DFT results

## aluminum nitride, (10-10) slab, about 8 Å thick, with B for the outermost Al
PBEsol results
⟨d$_{NN}$⟩: 1.689 Å
thickness between the outermost atoms: 5.626 Å
substituent–host nearest-neighbor distance in the film: 1.388 Å

## alpha-Sr$_{2}$VO$_{4}$
PBE results
enthalpy of formation: -2.77 eV per atom

## indium copper antimonide InCu$_{2}$Sb (P-6m2)
PBE results
lowest optical phonon frequency at Γ (imaginary shown as negative): 101.0 cm⁻¹

## gallium lutetium scandium oxide Ga$_{2}$LuScO$_{6}$ (Cm)
r2SCAN results
remark: doubtful: it includes the strain energy of another functional's geometry
enthalpy of formation: -2.85 eV per atom